First-principles data

crystal, symmetry, method, mean bond length between the Zr site and its 6 nearest neighbours [Å]
Lu₂ZrO₅, "C2/c, No. 15", HSE06, 2.109